First-principles data

At the MACE-MPA-0 (machine-learned potential) level, Pd2AuAgSn (P3m1) shows an elastic stiffness coefficient c44 of 18.78 GPa, a Poisson's ratio from the Hill-averaged bulk and shear moduli of 0.383, a polycrystalline P-wave velocity of 3.320 km s⁻¹, a transverse wave speed cT in a polycrystalline solid of 1.448 km s⁻¹ and a Debye temperature derived from elastic moduli of 180.6 K.
At the DFT (PBEsol) level, La3YB4S12 (Pm) shows a formation energy from the elements of -1.14 eV/atom.
According to DFT (PBEsol), GaAlBaSiSe₆ (No. 1) has a Hill shear modulus of 15.25 GPa, a Young's modulus E in the Hill approximation of 39.24 GPa, a highest phonon frequency at q = 0 for the cell used in the calculation of 429.6 cm-1, a ΔH_mix relative to BaGa₂SiSe₆ (P1) and BaAl₂SiSe₆ (P1) of 1.227 meV per atom, a Poisson's ratio from the Hill-averaged bulk and shear moduli of 0.286 and a polycrystalline P-wave velocity of 3.277 km s⁻¹.
According to PET-OMAD-S (machine-learned potential), BiLaO₂I₂ (No. 99) has a K0 of 24 GPa.